First-principles data

Ru(chd) adsorbed on Ru/Si-terminated CsCl-type RuSi(110) precovered with 14.4 Si per nm², 0.97 nm² cell, chd: 1,3-cyclohexadiene | rev-vdW-DF2 (remark: the surface itself rearranges) | closest Ru(ads)–Si(surf) contact: 2.33 angstrom | longest Ru–C bond in the adsorbed species: 2.24 angstrom | longest C-C bond length in the adsorbate: 1.54 angstrom